According to DFT (PBE), the (010) surface of ordered W₀.₅Mo₀.₅Si₂ (space group No. 65) (11.8 Å thick) has a WF of 4.47 eV.
According to HSE03, As substituting for Te (6-fold site) in a sheet of Sb2Te3 (under -2% of biaxial strain in its plane, 8.33% As) has a WF of 5.08 eV.
At the vdW-DF-cx level, an ultrathin sheet of NbSSe (space group No. 164) (2-layer-thick film) shows a WF of 5.74 eV.
At the DFT (PBE) level, the (110) surface of L10 NiZn (space group No. 123) (11.5 Å thick) shows a WF of 4.46 eV.
According to DFT (PBE), the (101̄1) surface of PdNi (space group No. 166) (4.6 Å thick) has a WF of 4.98 eV.
At the DFT (PBEsol) level, the (001) surface of Nb2W (space group Fmmm) (6.9 Å film) shows a WF of 4.61 eV.
At the revPBE level, the (001) surface of α-Sr2VO4 (space group I4/mmm) (6.4 Å film) shows a WF of 1.22 eV.
According to DFT-LDA, a (010)-oriented film of WMo₂ (~9 Å slab cut parallel to {110} of the cubic parent structure, with Ru occupying the outermost Mo sites) has a WF of 5.09 eV.
At the DFT (PBEsol) level, the (0001) surface of hcp Rh (space group P63/mmc) (10.8 Å film) shows a WF of 5.34 eV. When Rh (fcc, Fm-3m) is measured, the work function is 4.75 eV (polycrystal).
At the DFT (PBEsol) level, the (100) surface of LaIrSi₃ (space group No. 107) (8.5 Å thick) shows a WF of 4.11 eV.
At the DFT (r2SCAN) level, the (100) surface of FeB-type hafnium monosilicide (3.4 Å thick) shows a WF of 3.02 eV.
According to DFT-LDA, the (110) surface of half-Heusler titanium nickel tin (space group No. 216) (10.4 Å thick) has a WF of 4.56 eV.